First-principles data

HSE06 run on cubic GaAs, B–vacancy complex (B_{Ga}–V_{Ga}), charge 0, spin 3/2, about Cs symmetry, nucleus: As with 3 Ga at 2.45 to 2.46 Å, 4.33 Å from the atom with the most spin (remark: the ground state is unsure; the isotropic part lacks core polarization; in a test radical the isotropic part was over 25% off the all-electron value) finished: principal ⁷⁵As hyperfine value (smallest in size) = 51.0 MHz, principal ⁷⁵As hyperfine value (middle in size) = 52.6 MHz, principal ⁷⁵As hyperfine value (largest in size) = 234 MHz
HSE06 run on diamond (C), As–Be complex (As_{C}–Be_{C}), charge 0, spin 1/2, about C3v symmetry, nucleus: As with 3 C at 1.80 Å and 1 Be at 1.89 Å, part of the defect and with the most spin (remark: the isotropic part lacks core polarization; in a test radical the isotropic part was over 25% off the all-electron value) finished: principal ⁷⁵As hyperfine value (smallest in size) = 1461 MHz, principal ⁷⁵As hyperfine value (middle in size) = 1461 MHz, principal ⁷⁵As hyperfine value (largest in size) = 1838 MHz